We ran PBEsol on HSE06 geometries on a pair made of C substituting for B and C substituting for B in h-boron nitride (P63/mmc) (at the measured lattice, charge +1, spin 1/2, about C2v symmetry, nucleus: N with 1 C at 1.39 Å and 2 B at 1.47 to 1.48 Å, 1.39 Å from the atom with the most spin, mean of 2 alike) and found that its ¹⁴N isotropic hyperfine coupling constant is -3.13 MHz, its nitrogen-14 anisotropic hyperfine parameter (A∥ − a)/2 is 1.71 MHz, its ¹⁴N nuclear quadrupole coupling constant is 2.43 MHz and its N↑ − N↓ in the atom's Voronoi cell is 0.034 electrons.
We ran hybrid DFT (HSE06) on Ca on Al's site next to Zn on Al's site in wurtzite AlN (P63mc) (charge +1, spin 3/2, about Cs symmetry, nucleus: N with 2 Al at 1.86 Å, 1 Zn at 2.07 Å and 1 Ca at 2.19 Å, 3.74 Å from the atom with the most spin) (remark: a state with opposed spins is lower; the ground state is unsure) and found that its ¹⁴N isotropic hyperfine coupling constant is 6.52 MHz, its nitrogen-14 anisotropic hyperfine parameter (A∥ − a)/2 is 10.7 MHz, its ¹⁴N nuclear quadrupole coupling constant is 5.53 MHz, its quadrupolar asymmetry parameter η_Q is 0.11, its N↑ − N↓ in the atom's Voronoi cell is 0.698 electrons and its local s-channel spin population (PAW-sphere projection) is 0.016 electrons.
When In on Ga's site next to Li on Ga's site in wurtzite GaN (P63mc) (charge 0, spin 1, about C1 symmetry, nucleus: N with 3 Ga at 1.94 to 1.96 Å and 1 Li at 2.26 Å, with the most spin) is calculated with r2SCAN on HSE06 geometries (remark: in a test radical the isotropic part was over 25% off the all-electron value), the ¹⁴N isotropic hyperfine coupling constant is 21.0 MHz and the nitrogen-14 anisotropic hyperfine parameter (A∥ − a)/2 is 14.9 MHz.
We ran hybrid DFT (HSE06) on N on O's site next to Si on Al's site in theta-Al2O3 (C2/m) (charge +1, spin 1/2, on the Al site with 4 O at a mean 1.77 Å and the O site with 3 Al at a mean 1.79 Å, about C1 symmetry, nucleus: N with 1 Si at 1.72 Å and 2 Al at 1.86 to 1.97 Å, part of the defect and with the most spin) and found that its ¹⁴N isotropic hyperfine coupling constant is 26.9 MHz, its nitrogen-14 anisotropic hyperfine parameter (A∥ − a)/2 is 39.9 MHz, its ¹⁴N nuclear quadrupole coupling constant is 4.99 MHz, its quadrupolar asymmetry parameter η_Q is 0.29, its N↑ − N↓ in the atom's Voronoi cell is 0.830 electrons and its local s-channel spin population (PAW-sphere projection) is 0.020 electrons.
When C on O's site next to N on O's site in monoclinic ZrO2 (P21/c) (charge +2, spin 1/2, on the O site with 3 Zr at a mean 2.09 Å and the O site with 3 Zr at a mean 2.09 Å, about C1 symmetry, nucleus: N with 1 C at 1.23 Å and 3 Zr at 2.28 to 2.66 Å, part of the defect, 1.23 Å from the atom with the most spin) is calculated with DD-PBE0 on HSE06 geometries, the ¹⁴N isotropic hyperfine coupling constant is -0.40 MHz, the nitrogen-14 anisotropic hyperfine parameter (A∥ − a)/2 is 9.78 MHz, the ¹⁴N nuclear quadrupole coupling constant is 2.20 MHz and the N↑ − N↓ in the atom's Voronoi cell is 0.201 electrons.
We ran r2SCAN on HSE06 geometries on a pair made of a vacancy on the Mg sublattice and N substituting for O in magnesia (MgO) (charge -1, spin 1, about C2v symmetry, nucleus: N with 5 Mg at 2.19 to 2.24 Å, part of the defect and with the most spin) (remark: in a test radical the isotropic part was over 25% off the all-electron value) and found that its ¹⁴N isotropic hyperfine coupling constant is 37.0 MHz and its nitrogen-14 anisotropic hyperfine parameter (A∥ − a)/2 is -19.1 MHz.
When a pair made of Sn substituting for Hf and N substituting for O in baddeleyite-type hafnium dioxide (charge 0, spin 1/2, on the O site with 3 Hf at a mean 2.08 Å, about C1 symmetry, nucleus: N with 1 Sn at 2.06 Å and 2 Hf at 2.16 to 2.19 Å, part of the defect and with the most spin) is calculated with hybrid DFT (HSE06) (remark: this charge is never the stable one), the ¹⁴N isotropic hyperfine coupling constant is 22.2 MHz, the nitrogen-14 anisotropic hyperfine parameter (A∥ − a)/2 is 38.5 MHz, the ¹⁴N nuclear quadrupole coupling constant is 5.64 MHz, the quadrupolar asymmetry parameter η_Q is 0.66, the N↑ − N↓ in the atom's Voronoi cell is 0.887 electrons and the local s-channel spin population (PAW-sphere projection) is 0.019 electrons.